Calculated properties

Formula, Symmetry, Functional, Result
CuBi2SbO6, "P2_1/c, no. 14", r2SCAN, dNN(Cu–O) 1.92 Å; dNN(Sb–O) 1.97 Å; dNN(Bi–O) 2.28 Å
BiSrBa2O6, "P2_1/c, no. 14", r2SCAN, dNN(Bi–O) 2.10 Å; dNN(Sr–O) 2.43 Å; dNN(Ba–O) 2.69 Å